PBEsol run on Ga1 Sb2 Y6(10-10) slab (space group P-62m), 21.2 Å thin film finished: surface energy = 0.99 J m-2
CHGNet 0.3.0 (machine-learned potential) run on Ti2TaRu3 (space group Cmmm), (010) surface, 13.0 Å film finished: surface energy = 0.89 J m-2
HISS run on Ga1 Hf4 In1 N2(11-20) slab (space group P-6m2), 8.0 Å thin film (remark: doubtful: it includes the strain energy of another functional's geometry) finished: surface energy = 2.01 J m-2
r2SCAN run on Fe3 Ni5(11-20) slab (space group R3m), 3.7 Å thin film finished: surface energy = 2.34 J m-2